{"compound": "Si(001)–SiO2 interface model 2", "system": "Si atom (bonded to 1 H at 1.50 Å, 1 O at 1.74 Å and 3 Si at 2.39 to 2.50 Å; bonded to the added H; 0.8 Å into the Si from the interface) at interstitial H (charge -1; at the interface) in a stack", "method": "HSE06 ΔSCF", "remark": "atoms' shifts narrowly missed their lab check; one small model of the interface; the frozen core made Si's shifts 12% too large in test molecules", "Si 2p chemical shift relative to the same atom in the absence of the defect [eV]": -0.80}
{"compound": "amorphous SiO2/amorphous InGaZnO4 heterostructure", "system": "Si atom (bonded to 4 O at 1.57 to 1.70 Å; 0.1 Å into the amorphous InGaZnO4 from the interface) in a stack", "method": "r2SCAN ΔSCF on HSE06 geometries", "remark": "atoms' shifts narrowly missed their lab check; one small model of the interface; the frozen core made Si's shifts 12% too large in test molecules; includes this model's interface dipole", "ΔBE(Si 2p) vs. the amorphous SiO2 interior mean [eV]": -0.76}